Calculated properties

Compound, Space group, System, Theory, Result
YRu4P12, Im-3, -, r2SCAN+rVV10, crystallographic density Dx 5.54 g/cc; energy relative to the most stable decomposition products 45 meV per atom; crystal binding energy relative to isolated atoms 5.07 eV atom⁻¹; N(EF) 0.24 per eV per atom
rhombohedral Au₃Cd₃Ga, "R3c, #161", ISPIN = 1, r2SCAN meta-GGA, ΔEf -0.15 eV atom⁻¹
ZnBe2N2, Amm2, -, "HSE06, on the structure from HSE06, of the electrons alone", HSE06 refractive index 2.187; birefringence Δn calculated with HSE06 0.102
CsAgCl2, I-4m2, -, r2SCAN meta-GGA, ΔEf -1.43 eV atom⁻¹